SiO2 (amorphous, 4.1 surface OH per nm²), N atom (in a molecule with no bond to the surface; bonded to 2 C; accepting an H bond from O) of intact adsorbed pyridine, at a coverage of 0.69/nm²; HSE06 ΔSCF on r²SCAN+rVV10 geometries (remark: not checked against measurements; one small patch, and a learned potential made the glass; the surface is metastable, as it has a lower form); core-level N 1s binding-energy shift (relative to N bonded to 2 C in gaseous pyridine): 0.40 eV
InGaZnO4 (amorphous, 6.9 surface OH per nm²), N atom (in C8H25N4Sn; bonded to 2 C and Sn, and to Ga of the surface) of reacted Sn(NMe2)4 (turned into C8H25N4Sn (with H from the slab, on Ga and O)), at a coverage of 0.86/nm²; r²SCAN ΔSCF on r²SCAN+rVV10 geometries (remark: not checked against measurements; one small patch, and a learned potential made the glass; the surface is metastable, as it has a lower form; other products may be lower); N 1s core-electron binding energy shift (ΔCEBE) relative to N attached to 2 C and one Sn in gaseous Sn(N(CH3)2)4: 0.58 eV; initial-state shift ΔE_init(N 1s) relative to N bonded to 2 C and Sn in a free Sn(NMe2)4 molecule: 1.63 eV; final-state (screening) part of the N 1s shift (relative to N bonded to 2 C and Sn in gaseous Sn(NMe2)4): -1.05 eV
Ru(0001) surface with a monolayer of hydrogen adsorbed at fcc hollow sites, N atom (in C11H24N3Zr, which has no bond to the surface; bonded to 2 C and Zr; one of 2 alike) of reacted ZrCp(NMe2)3 (turned into C11H24N3Zr (with H from the slab, with no bond to the surface)), at a coverage of 0.99/nm²; PBEsol ΔSCF on r²SCAN+rVV10 geometries (remark: not checked against measurements; other products may be lower; the hole is probably overscreened in this small cell; a charge-transfer final state, so the main line may lie higher); N 1s binding energy plus the adsorbate-free surface's work function, minus the 1s binding energy of N bonded to 2 C and Zr in gas-phase ZrCp(NMe2)3: 1.56 eV
bare α-Al2O3 (0001) substrate, N atom (bonded to 2 C and Zr, and to Al of the surface; one of 3 alike) of intact adsorbed Zr(NEtMe)4, at a coverage of 0.73/nm²; r²SCAN ΔSCF on r²SCAN+rVV10 geometries (remark: not checked against measurements); N 1s CLS vs. N bonded to 2 C and Zr in gaseous tetrakis(ethylmethylamido)zirconium(IV): 0.79 eV; initial-state part of the N 1s shift (relative to N bonded to 2 C and Zr in gaseous Zr(NEtMe)4): 1.38 eV; final-state (screening) part of the N 1s shift (relative to N bonded to 2 C and Zr in gaseous Zr(NEtMe)4): -0.59 eV
pristine TiN(100), N atom (bonded to 3 C, and to Ti of the surface) of intact adsorbed NMe3, at a coverage of 0.86/nm²; PBEsol ΔSCF on r²SCAN+rVV10 geometries (remark: not checked against measurements; the hole is probably overscreened in this small cell); core-level N 1s binding-energy shift (relative to N bonded to 3 C in gaseous NMe3, after adding the adsorbate-free surface's work function): -0.60 eV
bare (100)-oriented germanium surface with asymmetric dimers in a primitive (2×2) pattern, N atom (in C6H18HfN3; bonded to 2 C and Hf; one of 2 alike) of the adsorbed product of the step Hf(NMe2)4 → Hf(NMe2)3* + NMe2*, at a coverage of 0.78/nm²; r²SCAN ΔSCF on r²SCAN+rVV10 geometries (remark: not checked against measurements; the product may have lower forms); ΔEB(N 1s) vs. N bonded to 2 C and 1 Hf in Hf(NMe2)4(g): 0.29 eV; initial-state N 1s CLS vs N bonded to 2 C and Hf in Hf(NMe2)4(g): 1.87 eV; N 1s binding-energy shift due to final-state effects, relative to nitrogen bonded to 2 C and Hf in gaseous tetrakis(dimethylamido)hafnium: -1.58 eV
wurtzite AlN in P6_3mc, Ge dopant on a N site, charge -1, atom: N with 4 Al at 1.85 to 1.90 Å, 3.2 Å from the defect; PBEsol ΔSCF on r²SCAN geometries (remark: such values missed their lab check); N 1s binding energy shift with respect to the pristine bulk: -0.70 eV
β-Si3N4(0001) with 6.0 NH2 and 6.0 NH per nm², N atom (in C6H18HfN3; bonded to 2 C and Hf; one of 2 alike) of the adsorbed product of the step N-Hf(NEtMe)3* + NH3 → N-Hf(NH2)(NEtMe)2* + HNEtMe (earlier: Hf(NEtMe)4 binds at N-H and loses NEtMe as HNEtMe), coverage 0.67 per nm²; PBEsol ΔSCF on r²SCAN+rVV10 geometries (remark: not checked against measurements; the product may have lower forms); nitrogen 1s core-level shift (CLS) from the N site with 2 C and one Hf as nearest neighbours in an isolated Hf(NEtMe)4 molecule: -1.65 eV